{"compound": "NaAgRhCl6", "space_group": "P-31c", "method": "DFT (r2SCAN)", "cell volume per atom [Å^3/atom]": 22.6}
{"compound": "V7(PO4)6", "space_group": "P-1", "method": "r2SCAN+U", "B_0 [GPa]": 128}